HSE gives an O vacancy with added H near the interface of Si4O5N2 on Si(001) (1.5 Å into the amorphous Si4O5N2 from interface 1) (remark: one site in one model; the passivant doesn't stay bonded at the defect; not checked against measurements) a binding energy (positive if bound) relative to a free H atom (Fermi level at the VBM of Si) of 2.53 eV, a binding energy (positive if bound) relative to a free H atom (Fermi level at mid-gap of Si) of 1.97 eV and a binding energy (positive if bound) relative to a free H atom (Fermi level at the CBM of Si) of 2.21 eV.